DFT results

Calculations on Nb₃C [Immm, no. 71] with r2SCAN yield a volume of 15 Å³ per atom.

Calculations on GaAl₂N₃ [Cmc2₁, no. 36] (temperature: 300) with r2SCAN yield a lattice thermal conductivity along c at 300 K by the Boltzmann equation in r2SCAN of 113.34 W/(m K) and a rise in the lattice thermal conductivity in r2SCAN at 300 K with one isotope of each element of 3.63 %.

Calculations on hexagonal CdS with r2SCAN yield a lattice thermal conductivity in its best direction at 300 K by the Boltzmann equation in r2SCAN of 14.08 W/(m K) and a rise in the lattice thermal conductivity in r2SCAN at 300 K with one isotope of each element of 4.37 %.

Calculations on Mg₂WO₅ [Cmcm, no. 63] with r2SCAN, of the electrons alone, at long wavelengths yield a refractive index of 1.964 and a birefringence of 0.138.

Calculations on SnGe2O6 [Pbcn] with r2SCAN yield a volume of 10 Å³ per atom.

Calculations on CeV2O5 [Cmcm] with r2SCAN yield a largest atomic moment of 1.18 μB, a magnetisation of 0.00 T and a lead of parallel spins over the best other order of -13 meV per magnetic atom.

Calculations on MgV₄O₁₀ [P1̄, no. 2] with r2SCAN+U yield a density of 3.40 g/cm³ and an energy above competing phases of 49 meV/atom.

With r2SCAN+U, we obtain for Rb5GdMo4O16 [P2/m] (remark: the magnetic order is undecided) a largest atomic moment of 6.86 μB, a magnetisation of 0.17 T and a lead of parallel spins over the best other order of 0.0 meV per magnetic atom.

With r2SCAN, we obtain for Ho3Pt4Al7 [C2/m] a density of 9.65 g/cm³, an energy above competing phases of 30 meV/atom and a states at Fermi level of 0.43 per eV per atom.

Calculations on a 1T-PtSe₂(0001) slab with r2SCAN+rVV10 yield a surface energy of 0.2 J/m².

With the bands' velocities (r2SCAN, with PBEsol's spin-orbit correction), we obtain for W₃Si₄ [I4/mmm, no. 139] a plasma energy in r2SCAN, with any correction for spin-orbit coupling of 2.55 eV.

With r2SCAN, we obtain for the (211) surface of TaRuSb [F-43m] (remark: may be polar) a surface energy of 2.2 J/m².

Calculations on Y₂Co₂Zn [Immm, no. 71] with r2SCAN yield a largest atomic moment of 1.43 μB, a magnetisation of 0.26 T, a size of the spin polarisation at Fermi level of 16 % and a lead of parallel spins over the best other order of 24 meV per magnetic atom.

Calculations on perovskite YScO₃ with HSE06 yield a lattice thermal conductivity in its best direction at 300 K by the Boltzmann equation in HSE06 of 3.52 W/(m K).

Calculations on YMgZn₄ [P6/mmm, no. 191] with r2SCAN yield a volume of 18 Å³ per atom.

Calculations on Co₉Ge₄B₂ [I4̄2m, no. 121] with r2SCAN+DMFT at 600 K with a fixed double counting yield a resistivity's change with a tenth of the assumed scattering rate of 64 %.